Within r²SCAN, interstitial O in amorphous In-Zn oxide (In:Zn = 2:1) (charge -1, with O bonded to Zn at 1.99 Å, In at 2.23 Å, In at 2.26 Å, In at 2.29 Å) (remark: a learned potential made the glass; a lower form of another sort isn't counted) is found to have a q<sub>Bader</sub> of that O of -1.13 e.
O interstitial defect in amorphous InGaZnO<sub>4</sub>, cooling rate = 270 K/ps (charge -1, with O bonded to Zn at 1.96 Å, Ga at 1.98 Å) was studied in r²SCAN (remark: a learned potential made the glass), where its q<sub>Bader</sub> of that O equals -0.89 e.
Within r²SCAN, interstitial O in non-crystalline In-Ga oxide of metal ratio In:Ga = 3:1 (net charge -1, bond distances: O-Ga 1.94 Å, O-In 2.17/2.18 Å) (remark: a learned potential made the glass) is found to have a q<sub>Bader</sub> of that O of -1.08 e.
Within r²SCAN, interstitial O in non-crystalline Ga-Zn oxide of metal ratio Ga:Zn = 1:2 (charge -1, with O bonded to Ga at 1.86 Å, Zn at 1.93 Å) (remark: a learned potential made the glass; a lower form of another sort isn't counted) is found to have a q<sub>Bader</sub> of that O of -1.02 e.
O_i in a-In-Ga-Zn-O (In:Ga:Zn = 4:2:3) (charge state -1, O–In bond lengths 2.13, 2.22 and 2.32 Å) was studied in r²SCAN (remark: a learned potential made the glass), where its q<sub>Bader</sub> of that O equals -0.99 e.
interstitial O in non-crystalline In-Ga oxide of metal ratio In:Ga = 1:5 (charge state -1, O–Ga bond lengths 1.90, 2.04 and 2.20 Å) was studied in r²SCAN (remark: a learned potential made the glass), where its q<sub>Bader</sub> of that O equals -1.08 e.
interstitial O in non-crystalline In-Zn oxide of metal ratio In:Zn = 5:1 (q = -1, d(O–Zn) = 1.94, 1.96 Å, d(O–In) = 2.07 Å) was studied in r²SCAN (remark: a learned potential made the glass), where its q<sub>Bader</sub> of that O equals -0.96 e.
Within r²SCAN, interstitial O in amorphous In-Ga-Zn oxide (In:Ga:Zn = 2:1:1) (charge -1, with O bonded to Ga at 1.91 Å, Zn at 1.98 Å, Zn at 2.06 Å, Ga at 2.18 Å) (remark: a learned potential made the glass) is found to have a q<sub>Bader</sub> of that O of -1.17 e.